TPSSh run on AlGaTe3 (space group Cc, No. 9) (remark: doubtful: it includes the strain energy of another functional's geometry) finished: excess enthalpy over a mechanical mixture of Imm2 Al2Te3 and Imm2 Ga2Te3 = 0.348 meV/atom